## Ti2Mo3 in C2/m
PBEsol results
mean density of states in a window of roughly ±0.2 eV centred on EF: 1.037 states/eV per atom